## rhombohedral perovskite LaAlO$_{3}$, Pt interstitial (Pt$_{\mathrm{i}}$)
r²SCAN with HSE06 band edges results
remark: a lower state may be missing; spin-orbit coupling matters here, and is left out; less sure for a partly filled d or f shell; r2SCAN misplaces the host's 4f levels; the host's gap may be too narrow
transition level ε(+2/0) measured from the VBM: 3.54 eV
transition level ε(+2/0) measured down from the CBM: 1.78 eV

## 2H-AlN, pair made of an Y substitutional on Al and an Al-site vacancy (Y$_{\mathrm{Al}}$–V$_{\mathrm{Al}}$), total spin moment of 2 μB in the +1 charge state and 3 μB in the 0 charge state, with a metastable structure in the 0 charge state
DD-r²SCAN results
remark: the same atoms are lower as another defect
transition level ε(+1/0) measured from the VBM: 3.79 eV
transition level ε(+1/0) measured down from the CBM: 2.86 eV

## InGaZnO4 [P2/m], W on In's site next to a vacancy of Zn, with its cations ordered, in its lowest form at each charge
DFT-r2SCAN results
remark: one charge would lose its carrier to a band; not checked against measurements
transition level ε(+1/0) measured from the VBM: 1.97 eV
shift per unit pressure of the (+1/0) defect level measured from the valence band edge, E$_{T}$ − E$_{V}$: -7 meV/GPa
pressure coefficient of the energy separation from the (+1/0) level up to the CBM: 27 meV/GPa

## Se vacancy filled by NH$_{2}$ in a freestanding 2H-MoSe$_{2}$ monolayer
dielectric-dependent range-separated hybrid r²SCAN results
remark: such values missed their lab check
transition level ε(+1/0) measured from the VBM: 1.29 eV
transition level ε(+1/0) measured down from the CBM: 1.15 eV
vacuum-referenced (+1/0) charge transition level: -4.70 eV
transition level ε(0/-1) measured from the VBM: 2.20 eV
transition level ε(0/-1) measured down from the CBM: 0.23 eV
vacuum-referenced (0/-1) charge transition level: -3.78 eV

## Pb-for-W substitution in a freestanding 2H-phase WS$_{2}$ monolayer
r²SCAN+rVV10 results
remark: such values missed their lab check
transition level ε(-1/-2) measured from the VBM: 1.99 eV
transition level ε(-1/-2) measured down from the CBM: -0.01 eV
vacuum-referenced (-1/-2) charge transition level: -3.96 eV

## ScAl$_{7}$N$_{8}$ [Cm], Re substitutional on Sc (Re$_{\mathrm{Sc}}$), atomically ordered alloy
G0W0@r²SCAN + r²SCAN relaxation energies results
remark: spin-orbit coupling matters here, and is left out; less sure for a partly filled d or f shell; an unsure finite-size correction; the carriers may be the host's own; a charge may not be stable; the host's gap may be too narrow; not converged with the cell's size; not checked against measurements
transition level ε(+4/+3) measured from the VBM: 0.51 eV

## 4H-SiC [P63mc], F on C's site next to P on C's site, in its lowest form at each charge
DFT-HSE06 results
remark: not checked against measurements
transition level ε(+1/0) measured from the VBM: 2.58 eV
shift per unit pressure of the (+1/0) defect level measured from the valence band edge, E$_{T}$ − E$_{V}$: 2 meV/GPa
pressure coefficient of the energy separation from the (+1/0) level up to the CBM: 0 meV/GPa

## α-Ga2O3 [R-3c], P on O's site
DFT-HSE06 results
remark: a charge may not be stable; the host's gap may be too narrow; not checked against measurements
transition level ε(+5/+4) measured from the VBM: 2.44 eV
transition level ε(+5/+4) measured down from the CBM: 2.20 eV
transition level ε(+4/+3) measured from the VBM: 2.56 eV
transition level ε(+4/+3) measured down from the CBM: 2.08 eV

## cadmoselite (CdSe), Si substitutional on Se (Si$_{\mathrm{Se}}$)
r²SCAN+rVV10 with HSE06 band edges results
remark: spin-orbit coupling matters here, and is left out
transition level ε(+2/0) measured from the VBM: 0.61 eV
transition level ε(+2/0) measured down from the CBM: 0.98 eV
transition level ε(0/-1) measured from the VBM: 1.08 eV
transition level ε(0/-1) measured down from the CBM: 0.51 eV

## t-ZrO$_{2}$, K substitutional on Zr (K$_{\mathrm{Zr}}$)
DD-RSH-CAM results
transition level ε(-1/-3) measured from the VBM: 2.52 eV
transition level ε(-1/-3) measured down from the CBM: 4.14 eV

## antimony interstitial in amorphous Si$_{3}$N$_{4}$, averaged over the lowest-energy site in each cell
DD-PBE0 on r²SCAN geometries results
remark: not checked against measurements; a learned potential made the glass; the guest binds to a flaw of the glass in some cells
transition level ε(+3/+1) measured from the VBM: 1.84 eV
transition level ε(+1/0) measured from the VBM: 2.66 eV
transition level ε(0/-1) measured from the VBM: 2.85 eV

## c-In$_{2}$O$_{3}$, C substitutional on O (C$_{\mathrm{O}}$)
DD-RSH-CAM results
remark: the host's gap may be too wide
transition level ε(+4/+2) measured from the VBM: 3.30 eV
transition level ε(+4/+2) measured down from the CBM: 0.37 eV
transition level ε(+2/-1) measured from the VBM: 3.52 eV
transition level ε(+2/-1) measured down from the CBM: 0.16 eV

## monoclinic HfO$_{2}$, N substitutional on O (N$_{\mathrm{O}}$), 4e Wyckoff site with mixed coordination by hafnium (3) and oxygen (1), ⟨d⟩ = 2.19 Å over all neighbours
G0W0@r²SCAN + r²SCAN relaxation energies results
remark: the host's gap may be too narrow; not converged with the cell's size; not checked against measurements
transition level ε(+2/0) measured from the VBM: 1.73 eV
transition level ε(0/-1) measured from the VBM: 2.22 eV

## diamond-cubic Ge [Fd-3m], interstitial vanadium (V, which isn't a vacancy), net spin 3 μB at charge +2 and 4 μB at charge +1
DFT-r2SCAN results
remark: this method missed its lab check
transition level ε(+2/+1) measured from the VBM: 0.17 eV
transition level ε(+2/+1) measured down from the CBM: 0.28 eV

## beta-Si$_{3}$N$_{4}$, La substitutional on Si (La$_{\mathrm{Si}}$)
G0W0@r²SCAN + r²SCAN relaxation energies results
remark: less sure for a partly filled d or f shell; the host's gap may be too narrow; not converged with the cell's size; not checked against measurements
transition level ε(0/-1) measured from the VBM: 2.19 eV

## rutile (TiO$_{2}$), Ce substitutional on Ti (Ce$_{\mathrm{Ti}}$)
DD-RSH-CAM results
remark: less sure for a partly filled d or f shell; not checked against measurements
transition level ε(+2/0) measured from the VBM: 0.59 eV
transition level ε(+2/0) measured down from the CBM: 3.48 eV

## 1T-HfS$_{2}$, Y substitutional on Hf (Y$_{\mathrm{Hf}}$)
HSE06 + a hydrogenic model with r²SCAN's band mass results
remark: not checked against measurements
transition level ε(0/-1) measured from the VBM: 0.03 eV
transition level ε(0/-1) measured down from the CBM: 1.80 eV

## As_S in free-standing monolayer 1T-ZrS$_{2}$
DFT-HSE06 results
remark: such values missed their lab check
transition level ε(+2/+1) measured from the VBM: 0.68 eV
transition level ε(+2/+1) measured down from the CBM: 1.38 eV
vacuum-referenced (+2/+1) charge transition level: -6.43 eV
transition level ε(+1/-1) measured from the VBM: 0.99 eV
transition level ε(+1/-1) measured down from the CBM: 1.06 eV
vacuum-referenced (+1/-1) charge transition level: -6.12 eV

## cubic Y2O3 [Ia-3], interstitial Ag
DD-RSH-CAM results
remark: a lower state may be missing; the guest may have taken a host atom's site; the carriers may be the host's own; less sure for a partly filled d or f shell; the host's gap may be too wide; this method missed its lab check
transition level ε(+1/-1) measured from the VBM: 5.44 eV
transition level ε(+1/-1) measured down from the CBM: 1.65 eV

## 2H-WSe$_{2}$, Pd substitutional on W (Pd$_{\mathrm{W}}$)
r²SCAN+rVV10 with HSE06 band edges results
remark: less sure for a partly filled d or f shell
transition level ε(+1/0) measured from the VBM: 0.24 eV
transition level ε(+1/0) measured down from the CBM: 1.26 eV
transition level ε(0/-1) measured from the VBM: 0.78 eV
transition level ε(0/-1) measured down from the CBM: 0.72 eV

## ruthenium interstitial in amorphous Nb$_{2}$O$_{5}$, averaged over the lowest-energy site in each cell
r²SCAN+rVV10 on r²SCAN geometries results
remark: not checked against measurements; a learned potential made the glass
transition level ε(+4/+3) measured from the VBM: 1.42 eV

## (N_S–V_S) pair, both in one S plane, in free-standing trigonal-prismatic (2H) monolayer MoS$_{2}$
r²SCAN+rVV10 results
remark: such values missed their lab check
transition level ε(+1/0) measured from the VBM: -0.10 eV
transition level ε(+1/0) measured down from the CBM: 1.87 eV
vacuum-referenced (+1/0) charge transition level: -6.26 eV
transition level ε(0/-1) measured from the VBM: 0.82 eV
transition level ε(0/-1) measured down from the CBM: 0.94 eV
vacuum-referenced (0/-1) charge transition level: -5.34 eV

## interstitial O in amorphous In-Ga-Zn-O with an In:Ga:Zn atomic ratio of 3:1:1, at a site where it rests at charge 0 as a peroxide ion, with O bonded to Ga at 1.95 Å, Zn at 2.14 Å, In at 2.30 Å, and O bonded to Zn at 2.09 Å, In at 2.26 Å, In at 2.43 Å
DFT-r2SCAN results
remark: a learned potential made the glass; not checked against measurements, and a related check on crystals missed; one site in one model; includes a lasting rearrangement of the glass
transition level ε(0/-2) measured from the VBM: 0.54 eV

## bixbyite Dy$_{2}$O$_{3}$, Al interstitial (Al$_{\mathrm{i}}$)
DD-RSH-CAM results
remark: a lower state may be missing; the host's gap may be too wide; this method missed its lab check; 4f levels left out
transition level ε(+3/+2) measured from the VBM: 5.08 eV
transition level ε(+3/+2) measured down from the CBM: 1.66 eV
transition level ε(0/-1) measured from the VBM: 6.17 eV
transition level ε(0/-1) measured down from the CBM: 0.57 eV

## zinc-blende SiGe [F-43m], Ta on Si's site, an ordered alloy, net spin 1 μB at charge 0 and 2 μB at charge -1
DFT-HSE06 results
transition level ε(0/-1) measured from the VBM: 0.64 eV
transition level ε(0/-1) measured down from the CBM: 0.45 eV

## O$_{2}$ at the S site of a free-standing CdI2-type (1T) SnS$_{2}$ monolayer
dielectric-dependent range-separated hybrid r²SCAN results
remark: one charge is never the lowest in HSE06 (negative U); such values missed their lab check
transition level ε(+2/+1) measured from the VBM: 1.16 eV
transition level ε(+2/+1) measured down from the CBM: 2.42 eV
vacuum-referenced (+2/+1) charge transition level: -6.86 eV
transition level ε(+1/0) measured from the VBM: 0.86 eV
transition level ε(+1/0) measured down from the CBM: 2.72 eV
vacuum-referenced (+1/0) charge transition level: -7.16 eV

## CaF2 [Fm-3m], interstitial C
DD-RSH-CAM results
remark: a lower state may be missing; the guest may have taken a host atom's site; the host's gap may be too wide; this method missed its lab check
transition level ε(+4/+2) measured from the VBM: 6.09 eV
transition level ε(+4/+2) measured down from the CBM: 7.25 eV

## wurtzite BeO [P6$_{3}$mc], N substitutional on O (N$_{\mathrm{O}}$)
DFT-HSE06 results
remark: the host's gap may be too narrow; not checked against measurements
transition level ε(0/-1) measured from the VBM: 2.68 eV
transition level ε(0/-1) measured down from the CBM: 6.88 eV

## S_W point defect in 1L Janus WSSe (2H), free-standing
DFT-HSE06 results
remark: an unsure charge correction; such values missed their lab check
transition level ε(-1/-2) measured from the VBM: 2.59 eV
transition level ε(-1/-2) measured down from the CBM: -0.35 eV
vacuum-referenced (-1/-2) charge transition level: -3.22 eV

## Al interstitial in hydrogenated amorphous silicon nitride (a-SiN:H, 20 at.% H), averaged over the lowest-energy site in each cell
PBEsol on r²SCAN geometries results
remark: not checked against measurements; the glass is a bond-switching model; an electronic state is unsure; charge or spin leaves the guest in some cells; the guest binds to a flaw of the glass in some cells
transition level ε(+1/0) measured from the VBM: 2.84 eV

## lanthanum interstitial in amorphous SiO$_{2}$, averaged over the lowest-energy site in each cell
PBEsol on r²SCAN geometries results
remark: not checked against measurements; a learned potential made the glass
transition level ε(+3/+1) measured from the VBM: 2.11 eV
transition level ε(+1/0) measured from the VBM: 4.46 eV

## O interstitial in amorphous In-Ga-O (In:Ga = 1:5), O_a–O_b peroxo species when q = 0, r(O_a–Ga) = 1.85, 2.34 Å, r(O_b–Ga) = 1.96 Å, r(O_b–In) = 2.18 Å
DFT-r2SCAN results
remark: a learned potential made the glass; not checked against measurements, and a related check on crystals missed; one site in one model; includes a lasting rearrangement of the glass
transition level ε(0/-2) measured from the VBM: 0.86 eV